Simulation summary

Q: What does CHGNet 0.3.0 (machine-learned potential) give for Ga<sub>2</sub>SbAs (space group Cmmm)?
A: The mixing enthalpy with respect to P42/mnm GaAs and P42/mnm GaSb is -7.126 meV/atom.